{"formula": "H-terminated Si(100)-(2×1) (one H per dimer atom)", "case": "etch step (*Si)2(*SiH)SnF + HF(g) → (*Si)2SnF2 + *SiH2 (HF breaking the Sn-Si dimer bond; Sn in place of the reacting Si atom), computational cell spanning 1.18 nm² in the surface plane", "xc": "transition-state theory on r²SCAN+rVV10", "remark": "this method missed its lab check on barriers", "log10 of the rate of crossing the barrier in s⁻¹ (from the gas at 1 Torr, per free site, 250 °C)": -3.0, "log10 of the rate of crossing the barrier in s⁻¹ (from the gas at 1 Torr, per free site, 600 °C)": -0.5, "log10 of the rate constant of crossing the barrier in s⁻¹ (from the adsorbed state, 25 °C)": -7.8, "log10 of the rate constant of crossing the barrier in s⁻¹ (from the adsorbed state, 250 °C)": 1.1, "log10 of the rate constant of crossing the barrier in s⁻¹ (from the adsorbed state, 600 °C)": 5.9}
{"formula": "amorphous phase of In-Ga-Zn-O with 2:1:1 cation stoichiometry", "case": "Zn atom (bonded to 3 O; 2.55 Å from the defect) at interstitial H (charge -1; as a hydroxyl; nearest metals Ga at 2.4 Å, Zn at 2.5 Å, In at 2.6 Å, Zn at 2.7 Å and Ga at 3.1 Å)", "xc": "LAK on r²SCAN geometries", "remark": "such values missed their lab check; a learned potential made the glass; metals trap two of the electrons, and in HSE06 such forms are almost never as stable as charge +1; includes a lasting rearrangement of the glass", "quadrupole coupling C_Q of ⁶⁷Zn [MHz]": 33.7}
{"formula": "amorphous TiO2 with 4.1 OH per 100 Å² of surface", "case": "reaction C5H13O3Si* + H2 → C5H14O3Si + H* at a full inhibitor layer of trimethoxy(propyl)silane (bound by Si(nPr)(OMe)3 + H* → SiC5H13O2* + CH4O; 2.0 per nm²), at a gas pressure of 10 Pa, in a 1.46 nm² simulation cell", "xc": "transition-state theory on optB88-vdW//r²SCAN+rVV10", "remark": "r2SCAN+rVV10 missed its lab check on layers' densities and losses; one patch of a glass that a learned potential made; the loss may only thin the layer; with estimated vibrations", "log10 of the net rate per site in s⁻¹, ignoring competing reactions (150 °C)": -23.9, "log10 of the net rate per site in s⁻¹, ignoring competing reactions (250 °C)": -17.5, "log10 of the net rate per site in s⁻¹, ignoring competing reactions (350 °C)": -13.6, "log10 of the net rate per site in s⁻¹, ignoring competing reactions (450 °C)": -11.3}
{"formula": "interstitial H near the interface of SiO2 on the polar faces of 4H-SiC", "case": "4.6 Å into the 4H-SiC from interface 1, the Si face, (0001), of 4H-SiC against SiO2, bonded to 1 C + 1 Si at charge +1, bonded to 3 Si at charge -1", "xc": "HSE", "remark": "one site in one model; a metastable level; this method missed its lab check", "vertical level above valence band of 4H-SiC (charge 0 to +1) [eV]": 1.72, "relaxation energy after the vertical transition (charge 0 to +1) [eV]": 0.59, "mass-weighted displacement ΔQ between the charge states (+1/0) [amu^½ Å]": 1.8}
{"formula": "gaseous CF2Cl2", "case": "name: dichlorodifluoromethane", "xc": "CCSD(T)//ωB97X-D3(BJ)", "vertical ionization energy [eV]": 12.24, "adiabatic ionization energy [eV]": 11.73}
{"formula": "β-Si3N4(0001) with 6.0 F and 6.0 NH per nm²", "case": "band of the antisymmetric Si-N stretch of NH bonded to two Si (mixed with the bend of NH bonded to two Si; motion of the slab's own bonds; 9 modes per cell), cell covering 1.5 square nanometres", "xc": "rev-vdW-DF2", "remark": "such values missed their lab check in r2SCAN+rVV10", "harmonic wavenumber (intensity-weighted mean) [cm-1]": 940}
{"formula": "SrCu4As2", "sg": "R-3m", "case": "geometry optimized at the r²SCAN level", "xc": "GGA-PBEsol", "mean Fermi velocity [×10⁵ m/s]": 5.44}
{"formula": "the reaction Al(CH3CH(CH2)CH3)2Br* → Al(CH3CH(CH2)CH3)2* + Br* on Al-terminated γ-TiAl(110)", "xc": "harmonic transition-state theory on optB88-vdW//rev-vdW-DF2", "remark": "the same calculation in rev-vdW-DF2 missed its lab check on barriers", "log10 of the forward rate constant in s⁻¹ (200 °C)": 11.1, "log10 of the forward rate constant in s⁻¹ (300 °C)": 11.3, "log10 of the forward rate constant in s⁻¹ (400 °C)": 11.5, "log10 of the backward rate constant in s⁻¹ (300 °C, per site at unit coverages)": 11.3, "log10 of the reaction probability per collision from the gas (300 °C)": 0.0}